Compound & Space group & Functional & Result & observed \\
\hline
Ti4Cr2Ba2O13 & C2/m & r2SCAN+U shifted to the HSE06 gap & RI at 589 nm (vibration direction 3° from b) 2.14; index of refraction at 3° to the a-axis for a wavelength of 589 nm 2.14; n(589 nm, E ⊥ ab) 2.27 & - \\
Ga4Pd4Mg3 & Immm & r2SCAN meta-GGA & compression modulus 97 GPa & - \\
Ga2Ni13 & P-1 & r2SCAN meta-GGA & formation energy -0.11 eV atom⁻¹ & - \\
double perovskite MnCoSm2O6 & - & r2SCAN+U & valence band effective density of states Nv at 300 K 1.3e+20 cm^-3; VB1–VB2 splitting in the spin channel of the VBM 0.00 eV; energy offset to the valence-band maximum of the other spin channel 0.03 eV & - \\
RhTaTi2 & P4/mmm & r2SCAN meta-GGA & average net Bader charge per Ti atom 1.17 e; average net Bader charge per Ta atom -0.80 e; average net Bader charge per Rh atom -1.54 e & - \\
Sn2Ni2VSc & Pmn2_1 & r2SCAN meta-GGA & C11 216 GPa; C12 87.1 GPa; C13 74.5 GPa; C22 209 GPa; C23 74.6 GPa; C33 225 GPa & - \\
SrCr6Ge6 & Amm2 & r2SCAN meta-GGA & C44 62.9 GPa; C55 79.8 GPa; C66 71.8 GPa & - \\
RuNb2Te4 & C2/m & r2SCAN meta-GGA & volume 23.1 Å³/atom & - \\
Mo4U2Rb6O21 & P-1 & r2SCAN shifted to the HSE06 gap + spin-orbit coupling & n(0) 1.84; electronic dielectric constant 3.38; real part of the complex refractive index at 589 nm 1.88; Δn(λ → ∞) 0.030; Δn(589 nm) 0.027; Abbe number Vd 28 & - \\
ZnTiHf2 & P4/mmm & r2SCAN meta-GGA & PDOS(EF) of hafnium 5d orbitals per eV per atom of Hf 0.84; PDOS(EF) of titanium 3d orbitals per eV per atom of Ti 0.99; PDOS(EF) of zinc 3d orbitals per eV per atom of Zn 0.015 & - \\
Eu3Ge2As4 & P2_1/c & r2SCAN+rVV10 & mean Bader atomic volume of europium 20.7 Å³; mean Bader atomic volume of germanium 18.8 Å³; mean Bader atomic volume of arsenic 32.0 Å³ & - \\
CoKO2 & I-42d & r2SCAN+U & energy above hull (E_hull) 18 meV per atom; D_calc 3.66 g cm⁻³ & CoKO2 (tetragonal, P4/nmm): density 3.65 g/cm³ (powder, directly measured, not X-ray density) \\
NaNpBr5 & C2/c & r2SCAN+rVV10 & energy above hull (E_hull) 48 meV per atom; cohesive energy Ec 3.54 eV atom⁻¹; D_calc 4.66 g cm⁻³; ΔHf (incl. SOC) -1.614 eV atom⁻¹ & - \\
Co2Ni5Rh4 & C2/m & r2SCAN meta-GGA & net magnetic moment μ 1.06 μ_B/atom & - \\
CaPdIrO6 & P-31c & HSE06 hybrid DFT & calculated lowest direct bandgap 2.02 eV & - \\
Cu3SiSeS3 & Cm & r2SCAN meta-GGA & sulfur 3p band centre (filled states only, Fermi level at zero) -4.17 eV & - \\
Cr2MnMgSe6 & R3 & r2SCAN meta-GGA & D(EF) 0.035 per eV per atom & - \\
Na2CeO3 & C2/m & r2SCAN meta-GGA & me*[010] 15 m0; effective mass of electrons along the crystallographic a axis 16 m0 & - \\
V5Ti3MgO16 & P1 & r2SCAN+U & average net Bader charge per Mg atom 1.76 e; average net Bader charge per Ti atom 2.35 e; average net Bader charge per V atom 2.08 e; average net Bader charge per O atom -1.20 e & - \\
Nb4Sr5O15 & P-3m1 & r2SCAN shifted to the HSE06 gap & n(0) 2.10; electronic dielectric constant 4.40; real part of the complex refractive index at 589 nm 2.15; Δn(λ → ∞) 0.093; Δn(589 nm) 0.102; Abbe number Vd 27 & - \\
NpCa2Rb3O6 & C2/m & r2SCAN meta-GGA & electron band mass 12.00 m0 & - \\
CrTlP2Se7 & C2 & r2SCAN+rVV10 & energy above hull (E_hull) 11 meV per atom; cohesive energy Ec 3.26 eV atom⁻¹; D_calc 4.96 g cm⁻³; ΔHf (incl. SOC) -0.322 eV atom⁻¹ & - \\
Al2WV6 & P-31m & r2SCAN meta-GGA & plasma energy ħω_p 2.58 eV; rms Fermi velocity ⟨v_F²⟩^(1/2) 1.83 ×10⁵ m/s; product of electrical resistivity ρ and carrier mean free path λ 14.7 ×10⁻¹⁶ Ω m²; minimum plasma frequency 2.27 eV; Drude plasma energy (maximum over directions) 3.11 eV; resistivity–mean free path product along the best axis 10.7 ×10⁻¹⁶ Ω m² & - \\
Cr3VP6O24 & P1 & r2SCAN+U & hole effective mass at 7° from the normal to the ac plane 3.7 m0; hole mass along an axis tilted 13° from [10−1] 6.6 m0; hole mass along an axis tilted 15° from [101] 10 m0 & - \\